Computed values

1. LiEuF₃ (R3̄c): the free ion's multiplets free f ion's effective moment at 300 K 7.9 μB
2. Sm₅CuPb₃ (P6₃/mcm): the free ion's multiplets free f ion's effective moment at 300 K 1.6 μB
3. NaEuBO₃ (C2/m): the free ion's multiplets free f ion's effective moment at 300 K 7.9 μB
4. EuGaO3 (Pnma): the free ion's multiplets free f ion's effective moment at 300 K 3.1 μB
5. CmPt (Pnma): the free ion's multiplets free f ion's effective moment at 300 K 7.7 μB
6. Eu₂WO₂N₂ (I4/mmm): the free ion's multiplets free f ion's effective moment at 300 K 7.9 μB
7. double perovskite Sr₂YbSbO₆: the free ion's multiplets free f ion's effective moment at 300 K 4.5 μB
8. NaEuTi₂O₆ (Cm): the free ion's multiplets free f ion's effective moment at 300 K 3.1 μB
9. UIr₂Be₂ (I4/mmm): the free ion's multiplets free f ion's effective moment at 300 K 3.7 μB
10. Sm₇Hg₆Si₂ (Cmmm): the free ion's multiplets free f ion's effective moment at 300 K 1.6 μB
11. Heusler SmAu₂In: the free ion's multiplets free f ion's effective moment at 300 K 1.6 μB
12. CeIr₂B₂ (Fddd): the free ion's multiplets free f ion's effective moment at 300 K 2.6 μB
13. EuTaO₄ (C2/c): the free ion's multiplets free f ion's effective moment at 300 K 3.1 μB
14. Sm₃Ir₂Si₂ (Cmcm): the free ion's multiplets free f ion's effective moment at 300 K 1.6 μB
15. Eu₂Ta₂O₇Cl₂ (C2/m): the free ion's multiplets free f ion's effective moment at 300 K 3.1 μB
16. Eu₂ZnH₄Br₂ (C2): the free ion's multiplets free f ion's effective moment at 300 K 7.9 μB
17. YbNi₄P₂ (P4₂/mnm): the free ion's multiplets free f ion's effective moment at 300 K 4.5 μB
18. La₂EuO₃I₃ (Pmmn): the free ion's multiplets free f ion's effective moment at 300 K 3.1 μB
19. SmAuBi₂ (P4/nmm): the free ion's multiplets free f ion's effective moment at 300 K 1.6 μB
20. YbSbO4 (P2/c): the free ion's multiplets free f ion's effective moment at 300 K 4.5 μB
21. Sm2AgIn3 (P3m1): the free ion's multiplets free f ion's effective moment at 300 K 1.6 μB
22. Na₃Tm₅Ag₂Te₁₀ (C2/m): the free ion's multiplets free f ion's effective moment at 300 K 7.6 μB
23. YbFe₄Ge₂ (P4₂/mnm): the free ion's multiplets free f ion's effective moment at 300 K 4.5 μB
24. NpIr₂Ge₂ (P4/nmm): the free ion's multiplets free f ion's effective moment at 300 K 2.9 μB